{"compound": "CuTiTeO6", "space_group": "C2/c, No. 15", "method": "r²SCAN", "elastic constant (C46) [GPa]": 4.2}
{"compound": "β-aluminium hydride", "method": "r²SCAN", "elastic constant (C11) [GPa]": 76.5, "elastic constant (C12) [GPa]": 18.4, "elastic constant (C44) [GPa]": 39.2}
{"compound": "VCl3", "space_group": "P-1", "method": "r²SCAN+U+rVV10", "elastic constant (C44) [GPa]": 6.3, "elastic constant (C55) [GPa]": 6.0, "elastic constant (C66) [GPa]": 22.9, "elastic constant (C14) [GPa]": -0.3, "elastic constant (C15) [GPa]": -1.3, "elastic constant (C16) [GPa]": 1.9}
{"compound": "Sr3MgZn", "space_group": "Cmcm, No. 63", "method": "r²SCAN", "elastic constant (C44) [GPa]": 13.6, "elastic constant (C55) [GPa]": 10.9, "elastic constant (C66) [GPa]": 13.4}
{"compound": "Ta5VRu6", "space_group": "Immm, No. 71", "method": "r²SCAN", "elastic constant (C11) [GPa]": 358, "elastic constant (C12) [GPa]": 178, "elastic constant (C13) [GPa]": 205, "elastic constant (C22) [GPa]": 387, "elastic constant (C23) [GPa]": 212, "elastic constant (C33) [GPa]": 362}
{"compound": "FeH2C8O8F12", "space_group": "P-1, No. 2", "method": "r²SCAN+U+rVV10", "elastic constant (C45) [GPa]": -0.9, "elastic constant (C46) [GPa]": -3.9, "elastic constant (C56) [GPa]": 0.4}
{"compound": "Fe2NiPt6", "space_group": "Fmmm, No. 69", "method": "r²SCAN", "elastic constant (C44) [GPa]": 99.3, "elastic constant (C55) [GPa]": 142, "elastic constant (C66) [GPa]": 106}
{"compound": "Co5Se8", "space_group": "F-43m", "method": "r²SCAN", "elastic constant (C11) [GPa]": 109, "elastic constant (C12) [GPa]": 50.0, "elastic constant (C44) [GPa]": 34.0}